Q: What does binary-encounter-Bethe (BEB) theory on Hartree-Fock orbitals with an ωB97M-V threshold give for gaseous RuF3(NH2) (name: amidotrifluororuthenium) (remark: not checked against measurements; its ionization threshold is unsure; a ground state's spin is unsure)?
A: The total electron-impact ionization cross section at 15 eV is 0.289 Å² and the total electron-impact ionization cross section at 20 eV is 1.53 Å².

Q: What does binary-encounter-Bethe (BEB) theory on G0W0 levels//ωB97X-D3(BJ) give for gaseous NF2 (name: nitrogen difluoride) (remark: not checked against measurements)?
A: The total electron-impact ionization cross section at 15 eV is 0.0693 Å², the total electron-impact ionization cross section at 20 eV is 0.474 Å², the total electron-impact ionization cross section at 30 eV is 1.66 Å², the total electron-impact ionization cross section at 50 eV is 3.07 Å², the total electron-impact ionization cross section at 70 eV is 3.69 Å² and the total electron-impact ionization cross section at 100 eV is 4.01 Å².